| Formula | Space group | System | Method | Remark | Result |
|---|---|---|---|---|---|
| monoclinic BaSr2S3 | C2/c, no. 15 | - | LDA | - | calculated band gap 2.2 eV |
| (100) tetragonal SrRu2GeAs surface | I4mm, no. 107 | slab thickness = 6.3 Å | r2SCAN | - | workfunction 3.9 eV |
| (10-11) hexagonal tungsten dinitride surface | P6422, no. 181 | slab thickness = 11.9 Å | optB88-vdW | - | VBM depth below vacuum 5.1 eV |
| cubic ScAuZnAl | F-43m, no. 216 | - | optB88-vdW | doubtful: it includes the strain energy of another functional's geometry | ΔE_f -0.6 eV atom⁻¹ |
| triclinic selenium disulfide | P1, no. 1 | Te atom occupying a Se lattice site (site 1 of 2), 1/12 substitution | r2SCAN+D3(BJ) | - | calculated largest energy gap near the Fermi level 1.512 eV; calculated electronic gap between occupied and empty levels 1.512 eV |
| orthorhombic FeCd6 | Cmcm, no. 63 | - | mBEEF | - | net spin moment 0.4 μB/atom |
| (11-20) rhombohedral Zr6Ti12O surface | R-3m, no. 166 | slab thickness = 9.0 Å | r2SCAN | - | average nearest-neighbour interatomic distance 2.542 Å; slab thickness d between the centres of the outermost atoms 7.700 Å; minimum interatomic distance 2.015 Å |
| monoclinic calcium pyrotantalate | C2/m, no. 12 | - | MS2 | - | calculated band gap 4.8 eV |